DFT results

LDA run on TiSSe (P63mc), sheet, layer count 1 finished: work function = 5.71 eV
AM05 run on Hf4SeS3Te4, sheet finished: work function = 4.68 eV
r2SCAN+rVV10 run on TiS2 (P-3m1), sheet, 4 layers finished: work function = 5.96 eV
r²SCAN run on Hf2Ta3C5 (Immm), (010) face, t_film = 9.0 Å finished: work function = 3.51 eV